| formula | case | theory | remark | result |
|---|---|---|---|---|
| a-InGaZnO$_{4}$ at a low density of 5.24 g/cm³ | O atom (bonded to 2 In and 1 Zn; 3.96 Å from the defect) at interstitial H (charge +1; as a hydroxyl; nearest metals Zn at 2.7 Å, Zn at 2.7 Å, Zn at 2.7 Å, Zn at 3.5 Å and In at 3.8 Å) | HSE06 on r²SCAN geometries | such values missed their lab check; a learned potential made the glass | quadrupole coupling C_Q of ¹⁷O 3.95 MHz |
| amorphous In-Ga-Zn oxide (In:Ga:Zn = 2:1:2) | O atom (bonded to 2 Ga and 2 Zn; 3.50 Å from the defect) at an O vacancy (charge 0; the missing O was bonded to 1 In, 1 Ga and 1 Zn; nearest metals Ga at 1.5 Å, Zn at 1.6 Å, In at 2.2 Å, Zn at 3.3 Å and Zn at 3.4 Å) | r²SCAN | such values missed their lab check; a learned potential made the glass | quadrupole coupling C_Q of ¹⁷O -3.15 MHz; field-gradient asymmetry η 0.75 |
| In$_{2}$O$_{3}$ in the amorphous state | O atom (bonded to 4 In; 2.40 Å from the defect) at an O vacancy holding two H (charge 0; as two H on metals; the missing O was bonded to 4 In; nearest metals In at 2.0 Å, In at 2.2 Å, In at 2.3 Å, In at 2.6 Å and In at 3.7 Å) | HSE06 on r²SCAN geometries | such values missed their lab check; a learned potential made the glass | quadrupole coupling C_Q of ¹⁷O -2.72 MHz |
| amorphous In-Ga-Zn oxide (In:Ga:Zn = 3:2:1) | O atom (bonded to 2 Ga and 2 Zn at 1.90 to 2.05 Å), defect-free, quenched sample 2 | LAK on r²SCAN geometries | such values missed their lab check; a learned potential made the glass | quadrupole coupling C_Q of ¹⁷O 2.55 MHz |